crystal & space group & case & theory & result \\
\hline
LiS & P63/mmc & - & PBEsol & elastic constant C33 107.9 GPa; elastic constant C44 13.97 GPa; Poisson's ratio (Hill average) 0.267; longitudinal speed of sound in a polycrystal 5.746 km/s; transverse speed of sound in a polycrystal 3.238 km/s; elastic Debye temperature 427.1 K \\
SnPt6Ta & No. 123 & - & PBEsol & elastic constant C33 332.9 GPa; elastic constant C44 66.28 GPa; Poisson's ratio (Hill average) 0.357; longitudinal speed of sound in a polycrystal 4.258 km/s; transverse speed of sound in a polycrystal 2.008 km/s; elastic Debye temperature 268.2 K \\
HfYSb & No. 129 & - & PBEsol & elastic constant C33 173.2 GPa; elastic constant C44 46.09 GPa; Poisson's ratio (Hill average) 0.297; longitudinal speed of sound in a polycrystal 4.138 km/s; transverse speed of sound in a polycrystal 2.224 km/s; elastic Debye temperature 255.5 K \\
Ni2TiHfGe4 & No. 99 & - & PBEsol & elastic constant C33 198.1 GPa; elastic constant C44 94.09 GPa; Poisson's ratio (Hill average) 0.268; longitudinal speed of sound in a polycrystal 5.168 km/s; transverse speed of sound in a polycrystal 2.909 km/s; elastic Debye temperature 392.1 K \\
TiWS2Se2 & P-3m1 & - & rVV10 & elastic constant C33 55.28 GPa; elastic constant C44 8.30 GPa; Poisson's ratio (Hill average) 0.282 \\
Ta2NbAl5 & I4/mmm & - & PBEsol & elastic constant C33 211.9 GPa; elastic constant C44 106.4 GPa; Poisson's ratio (Hill average) 0.283 \\
PdRu8 & I4/mmm & - & r²SCAN & elastic constant C33 479.9 GPa; elastic constant C44 239.5 GPa; Poisson's ratio (Hill average) 0.252; longitudinal speed of sound in a polycrystal 6.679 km/s; transverse speed of sound in a polycrystal 3.847 km/s; elastic Debye temperature 531.7 K \\
Zr2HfS6 & No. 162 & - & rev-vdW-DF2 & elastic constant C33 40.20 GPa; elastic constant C44 11.21 GPa; Poisson's ratio (Hill average) 0.215 \\
Sc4C3P & No. 166 & - & PBEsol & elastic constant C33 186.3 GPa; elastic constant C44 80.74 GPa; Poisson's ratio (Hill average) 0.291; longitudinal speed of sound in a polycrystal 7.782 km/s; transverse speed of sound in a polycrystal 4.223 km/s; elastic Debye temperature 585.4 K \\
Rh8HfAg3 & No. 156 & - & PBEsol & elastic constant C33 327.0 GPa; elastic constant C44 36.34 GPa; Poisson's ratio (Hill average) 0.370; longitudinal speed of sound in a polycrystal 4.942 km/s; transverse speed of sound in a polycrystal 2.244 km/s; elastic Debye temperature 303.0 K \\
Mo3Ti2Ta & No. 139 & - & PBEsol & elastic constant C33 281.7 GPa; elastic constant C44 26.73 GPa; Poisson's ratio (Hill average) 0.412; longitudinal speed of sound in a polycrystal 5.050 km/s; transverse speed of sound in a polycrystal 1.956 km/s; elastic Debye temperature 263.9 K \\
ScK2H5 & No. 123 & lattice parameters set to K2AlH5 values & LDA & elastic constant C33 132.5 GPa; elastic constant C44 18.45 GPa; Poisson's ratio (Hill average) 0.305; longitudinal speed of sound in a polycrystal 5.665 km/s; transverse speed of sound in a polycrystal 3.002 km/s; elastic Debye temperature 412.6 K \\